{"compound": "rutile GeO2", "space_group": "#136", "system": "vacant germanium site, charge -2, spin 1, about Ci symmetry, nucleus: O with 2 Ge at 1.90 Å, with the most spin, mean of 2 alike", "method": "DD-PBE0 on HSE06 geometries", "isotropic ¹⁷O hyperfine coupling a [MHz]": -28.0, "axial ¹⁷O hyperfine coupling b (A∥ = a + 2b) [MHz]": -66.5, "net spin on the atom (in its Voronoi cell) [electrons]": 0.880}
{"compound": "quartz (SiO2)", "space_group": "#154", "system": "gallium substituting for silicon complexed with nitrogen substituting for oxygen, charge -1, spin 1/2, about C1 symmetry, nucleus: O with 2 Si at 1.60 to 1.62 Å, 2.68 Å from the atom with the most spin", "method": "PBEsol on HSE06 geometries", "isotropic ¹⁷O hyperfine coupling a [MHz]": -4.67, "axial ¹⁷O hyperfine coupling b (A∥ = a + 2b) [MHz]": -1.70, "quadrupole coupling eQVzz/h of ¹⁷O [MHz]": -4.98, "net spin on the atom (in its Voronoi cell) [electrons]": 0.009}